## tetragonal Cs<sub>3</sub>VOF<sub>5</sub> (space group I4mm, tetragonal)
r²SCAN+U results
V<sub>zz</sub>(V): 0.92 ×10²¹ V/m²
EFG asymmetry (V): 0.00
magnitude of C<sub>Q</sub>(V): 1.15 MHz
highest zero-field quadrupole resonance frequency of the V nuclei: 0.247 MHz
V<sub>zz</sub>(O): -2.58 ×10²¹ V/m²
EFG asymmetry (O): 0.00

## monoclinic C<sub>12</sub>H<sub>8</sub>MoN<sub>2</sub>O<sub>4</sub>Zn (space group P2<sub>1</sub>/m, monoclinic)
r²SCAN+rVV10 results
V<sub>zz</sub>(Zn): -2.91 ×10²¹ V/m²
EFG asymmetry (Zn): 0.15
magnitude of C<sub>Q</sub>(Zn): 8.58 MHz
highest zero-field quadrupole resonance frequency of the Zn nuclei: 2.56 MHz
V<sub>zz</sub>(Mo): 0.84 ×10²¹ V/m²
EFG asymmetry (Mo): 0.77

## Mg2Pd3Cu2 (space group C2/m)
r²SCAN results
V<sub>zz</sub>(Mg): 0.56 ×10²¹ V/m²
EFG asymmetry (Mg): 0.26
magnitude of C<sub>Q</sub>(Mg): 2.70 MHz
highest zero-field quadrupole resonance frequency of the Mg nuclei: 0.799 MHz
V<sub>zz</sub>(Cu): -0.84 ×10²¹ V/m²
EFG asymmetry (Cu): 0.40

## monoclinic La<sub>2</sub>CoInO<sub>6</sub> (space group P2<sub>1</sub>/c, monoclinic)
r²SCAN+U results
V<sub>zz</sub>(La): -12.1 ×10²¹ V/m²
EFG asymmetry (La): 0.24
magnitude of C<sub>Q</sub>(La): 60.4 MHz
highest zero-field quadrupole resonance frequency of the La nuclei: 12.9 MHz
V<sub>zz</sub>(Co): -0.42 ×10²¹ V/m²
EFG asymmetry (Co): 0.57

## Gd2Zn2SbAsO2 (space group P4mm)
r²SCAN results
V<sub>zz</sub>(Zn): -0.82 ×10²¹ V/m²
EFG asymmetry (Zn): 0.43
magnitude of C<sub>Q</sub>(Zn): 2.43 MHz
highest zero-field quadrupole resonance frequency of the Zn nuclei: 0.705 MHz
V<sub>zz</sub>(Sb): 9.03 ×10²¹ V/m²
EFG asymmetry (Sb): 0.00

## CuFeAlSe4 (space group P4122)
r²SCAN results
V<sub>zz</sub>(Cu): 1.12 ×10²¹ V/m²
EFG asymmetry (Cu): 0.71
magnitude of C<sub>Q</sub>(Cu): 5.96 MHz
highest zero-field quadrupole resonance frequency of the Cu nuclei: 3.22 MHz
V<sub>zz</sub>(Fe): 12.2 ×10²¹ V/m²
EFG asymmetry (Fe): 0.64

## Y2IrCu3Ga4 (space group P-4m2)
r²SCAN results
V<sub>zz</sub>(Y): 1.44 ×10²¹ V/m²
EFG asymmetry (Y): 0.79

## tetragonal SrScZrPt<sub>2</sub> (space group I-4m2, tetragonal)
r²SCAN results
V<sub>zz</sub>(Sr): 5.02 ×10²¹ V/m²
EFG asymmetry (Sr): 0.00
magnitude of C<sub>Q</sub>(Sr): 37.0 MHz
highest zero-field quadrupole resonance frequency of the Sr nuclei: 6.17 MHz
V<sub>zz</sub>(Sc): 3.81 ×10²¹ V/m²
EFG asymmetry (Sc): 0.00

## trigonal Nb<sub>3</sub>VSn<sub>2</sub>C<sub>2</sub> (space group P3m1, trigonal)
r²SCAN results
V<sub>zz</sub>(V): 0.90 ×10²¹ V/m²
EFG asymmetry (V): 0.00
magnitude of C<sub>Q</sub>(V): 1.13 MHz
highest zero-field quadrupole resonance frequency of the V nuclei: 0.243 MHz

## Cs2PSe5 (space group P-1)
r²SCAN+rVV10 results
V<sub>zz</sub>(P): 3.23 ×10²¹ V/m²
EFG asymmetry (P): 0.47

## rhombohedral Ca<sub>3</sub>LaAl<sub>8</sub> (space group R3m, rhombohedral)
r²SCAN results
V<sub>zz</sub>(La): -0.94 ×10²¹ V/m²
EFG asymmetry (La): 0.00
magnitude of C<sub>Q</sub>(La): 4.70 MHz
highest zero-field quadrupole resonance frequency of the La nuclei: 1.01 MHz

## tetragonal ScPdCuSi<sub>2</sub> (space group I-4m2, tetragonal)
r²SCAN results
V<sub>zz</sub>(Sc): 0.97 ×10²¹ V/m²
EFG asymmetry (Sc): 0.00
magnitude of C<sub>Q</sub>(Sc): 5.18 MHz
highest zero-field quadrupole resonance frequency of the Sc nuclei: 1.11 MHz
V<sub>zz</sub>(Pd): -0.96 ×10²¹ V/m²
EFG asymmetry (Pd): 0.00

## tetragonal HfMn<sub>2</sub>B<sub>2</sub> (space group I4/mmm, tetragonal)
r²SCAN results
V<sub>zz</sub>(Hf): -14.0 ×10²¹ V/m²
EFG asymmetry (Hf): 0.00
magnitude of C<sub>Q</sub>(Hf): 1143 MHz
highest zero-field quadrupole resonance frequency of the Hf nuclei: 245 MHz
V<sub>zz</sub>(Mn): 4.01 ×10²¹ V/m²
EFG asymmetry (Mn): 0.00

## HfZrO4 (space group P21/c)
r²SCAN results
V<sub>zz</sub>(Hf): 15.5 ×10²¹ V/m²
EFG asymmetry (Hf): 0.86
magnitude of C<sub>Q</sub>(Hf): 1261 MHz
highest zero-field quadrupole resonance frequency of the Hf nuclei: 249 MHz
V<sub>zz</sub>(Zr): 7.36 ×10²¹ V/m²
EFG asymmetry (Zr): 0.65

## Ti5RhIr4 (space group P4/mmm)
r²SCAN results
V<sub>zz</sub>(Rh): 6.26 ×10²¹ V/m²
EFG asymmetry (Rh): 0.00

## monoclinic Pd<sub>2</sub>ZnSi<sub>2</sub> (space group C2/m, monoclinic)
r²SCAN results
V<sub>zz</sub>(Pd): 5.67 ×10²¹ V/m²
EFG asymmetry (Pd): 0.45
magnitude of C<sub>Q</sub>(Pd): 90.6 MHz
highest zero-field quadrupole resonance frequency of the Pd nuclei: 26.2 MHz
V<sub>zz</sub>(Zn): -10.0 ×10²¹ V/m²
EFG asymmetry (Zn): 0.32

## Y2TiIr4Si3 (space group P-4m2)
r²SCAN results
V<sub>zz</sub>(Y): 4.02 ×10²¹ V/m²
EFG asymmetry (Y): 0.03
V<sub>zz</sub>(Ti): 1.71 ×10²¹ V/m²
EFG asymmetry (Ti): 0.00
magnitude of C<sub>Q</sub>(Ti): 10.2 MHz
highest zero-field quadrupole resonance frequency of the Ti nuclei: 2.19 MHz

## Y4NiGa (space group P21/m)
r²SCAN results
V<sub>zz</sub>(Ni): -7.68 ×10²¹ V/m²
EFG asymmetry (Ni): 0.90
magnitude of C<sub>Q</sub>(Ni): 30.1 MHz
highest zero-field quadrupole resonance frequency of the Ni nuclei: 16.9 MHz
V<sub>zz</sub>(Ga): -3.20 ×10²¹ V/m²
EFG asymmetry (Ga): 0.70

## ThCdAsN (space group R-3m)
r²SCAN results
V<sub>zz</sub>(Th): 5.95 ×10²¹ V/m²
EFG asymmetry (Th): 0.00
magnitude of C<sub>Q</sub>(Th): 448 MHz
highest zero-field quadrupole resonance frequency of the Th nuclei: 134 MHz
V<sub>zz</sub>(Cd): 7.18 ×10²¹ V/m²
EFG asymmetry (Cd): 0.00

## KCdRhF6 (space group Imma)
r²SCAN results
V<sub>zz</sub>(K): -0.61 ×10²¹ V/m²
EFG asymmetry (K): 0.84
magnitude of C<sub>Q</sub>(K): 0.884 MHz
highest zero-field quadrupole resonance frequency of the K nuclei: 0.492 MHz
V<sub>zz</sub>(Cd): 8.67 ×10²¹ V/m²
EFG asymmetry (Cd): 0.78

## orthorhombic ordered Cs<sub>0.2</sub>K<sub>0.8</sub>Cl (space group Immm, orthorhombic)
r²SCAN+rVV10 results
V<sub>zz</sub>(Cs): 6.66 ×10²¹ V/m²
EFG asymmetry (Cs): 0.53
magnitude of C<sub>Q</sub>(Cs): 0.552 MHz
highest zero-field quadrupole resonance frequency of the Cs nuclei: 0.115 MHz

## Y2ScInC (space group P4/mmm)
r²SCAN results
V<sub>zz</sub>(In): -4.36 ×10²¹ V/m²
EFG asymmetry (In): 0.00
magnitude of C<sub>Q</sub>(In): 81.4 MHz
highest zero-field quadrupole resonance frequency of the In nuclei: 13.6 MHz
V<sub>zz</sub>(C): -0.18 ×10²¹ V/m²
EFG asymmetry (C): 0.00

## rhombohedral BaNb(BO<sub>3</sub>)<sub>2</sub> (space group R-3, rhombohedral)
r²SCAN results
V<sub>zz</sub>(Ba): 6.00 ×10²¹ V/m²
EFG asymmetry (Ba): 0.07
magnitude of C<sub>Q</sub>(Ba): 34.2 MHz
highest zero-field quadrupole resonance frequency of the Ba nuclei: 17.1 MHz
V<sub>zz</sub>(Nb): -14.4 ×10²¹ V/m²
EFG asymmetry (Nb): 0.18

## tetragonal HfPd<sub>2</sub>Zn (space group P4/mmm, tetragonal)
r²SCAN results
V<sub>zz</sub>(Hf): 2.55 ×10²¹ V/m²
EFG asymmetry (Hf): 0.00
magnitude of C<sub>Q</sub>(Hf): 208 MHz
highest zero-field quadrupole resonance frequency of the Hf nuclei: 44.6 MHz
V<sub>zz</sub>(Pd): -2.99 ×10²¹ V/m²
EFG asymmetry (Pd): 0.00